* H-terminated Ge(111), reaction GeH3SiH3(g) + H* → GeH3* + SiH4(g) (exchange with a surface group; the molecule's Ge atom gives one of its own H atoms to the leaving group, and takes the surface's) at a surface Ge atom, 1.25 nm² supercell: r²SCAN+rVV10 Ge-Ge internuclear distance across the new bond in the optimized product structure 2.42 Å, d(Ge-H) of the new bond, product 1.53 Å